Pt4SiGe5 (Imm2)
functional: r2SCAN
DOS near E_F (about ±0.2 eV): 0.429 states/eV per atom

NaAgB2C2 (P-3m1), on the lattice of CuAgB2C2
functional: rev-vdW-DF2
DOS near E_F (about ±0.2 eV): 0.234 states/eV per atom

PbGa (R-3m)
functional: SCAN
DOS near E_F (about ±0.2 eV): 0.432 states/eV per atom
average Fermi velocity: 13.01 10⁵ m/s

Fe5Pt3 (Im-3m), cell parameters taken from Fe5Co3
functional: PBEsol
DOS near E_F (about ±0.2 eV): 1.269 states/eV per atom
spin polarization P close to the Fermi level: -60.97 %
highest spin magnetic moment among all atomic sites: 2.606 μ_B

WGeSi (Cmcm), +2% biaxial strain in the (010) plane, other dimensions held
functional: r2SCAN
remark: doubtful
DOS near E_F (about ±0.2 eV): 0.112 states/eV per atom

La2Mn2I (P-6m2), +1.5% shear deformation between [1-100] and [0001]
functional: LDA
DOS near E_F (about ±0.2 eV): 1.018 states/eV per atom
strain energy: 0.620 meV per atom
stress in shear: 0.558 GPa

T′-phase La2CuO4, uniaxial [100] strain of +1%
functional: PBE+D3
remark: doubtful
DOS near E_F (about ±0.2 eV): 0.137 states/eV per atom

D019 Ti3Ga
functional: LAK
remark: doubtful
DOS near E_F (about ±0.2 eV): 0.614 states/eV per atom

PtNiSi2 (Pmn21), -1.6% biaxial strain in the (100) plane
functional: r2SCAN
DOS near E_F (about ±0.2 eV): 0.248 states/eV per atom

TaRe2Mo2P5 (Amm2)
functional: PBE
DOS near E_F (about ±0.2 eV): 0.516 states/eV per atom

MoNi2Sn (Fm-3m), ε_biax = +1.5% in the (001) plane
functional: PBE
DOS near E_F (about ±0.2 eV): 0.994 states/eV per atom
average Fermi velocity: 2.337 10⁵ m/s
spin polarization P close to the Fermi level: 34.94 %
highest spin magnetic moment among all atomic sites: 0.830 μ_B

Ti2PN (P4/mmm), under an applied pressure of 3 GPa
functional: SCAN
DOS near E_F (about ±0.2 eV): 0.545 states/eV per atom
average Fermi velocity: 5.526 10⁵ m/s

Ag2InSn (P-6m2), uniaxial [0001] strain of -1.5%
functional: PBE
DOS near E_F (about ±0.2 eV): 0.403 states/eV per atom
strain energy: 0.945 meV per atom
applied uniaxial stress (σ > 0 for tension): -0.878 GPa

Ga4Se3Te3 (P2/m), on the lattice of Al4Se3Te3
functional: PBE+rVV10L
DOS near E_F (about ±0.2 eV): 0.366 states/eV per atom

Na2ScBiSb (P4/nmm), ε_biax = +1.6% in the (001) plane
functional: PBEsol
DOS near E_F (about ±0.2 eV): 0.876 states/eV per atom
half-trace of the in-plane stress tensor (compression negative): 1.412 GPa

Ru3Si (Fm-3m)
functional: RPBE+SOC
DOS near E_F (about ±0.2 eV): 1.308 states/eV per atom
average Fermi velocity: 2.029 10⁵ m/s
highest spin magnetic moment among all atomic sites: 1.006 μ_B

In2Te3, sheet, biaxial strain ε_∥ = -1%
functional: PBEsol+D3(BJ)
DOS near E_F (about ±0.2 eV): 0.384 states/eV per atom

YAl2 (Fd-3m), +1% biaxial strain in the (001) plane, other dimensions held
functional: PW91
DOS near E_F (about ±0.2 eV): 0.590 states/eV per atom
strain energy: 2.460 meV per atom
half-trace of the in-plane stress tensor (compression negative): 1.941 GPa

TaWMo2 (Cmm2)
functional: PBE
DOS near E_F (about ±0.2 eV): 0.433 states/eV per atom
average Fermi velocity: 7.072 10⁵ m/s

GeGa2Te4 (R-3m), under an applied pressure of 3 GPa
functional: rev-vdW-DF2
DOS near E_F (about ±0.2 eV): 0.541 states/eV per atom

AuIn2Sb2 (Aea2)
functional: r2SCAN
remark: doubtful
DOS near E_F (about ±0.2 eV): 0.412 states/eV per atom

Ag2Li2PF (P4mm), under an applied pressure of 10 GPa
functional: LDA
DOS near E_F (about ±0.2 eV): 0.341 states/eV per atom

Fe2Co5Pd3 (P3m1)
functional: PBEsol
DOS near E_F (about ±0.2 eV): 1.180 states/eV per atom
spin polarization P close to the Fermi level: -60.23 %
highest spin magnetic moment among all atomic sites: 2.484 μ_B

LiLaBi2 (P4/nmm), uniaxial [110] strain of -1.5%
functional: PBE
remark: doubtful
DOS near E_F (about ±0.2 eV): 0.296 states/eV per atom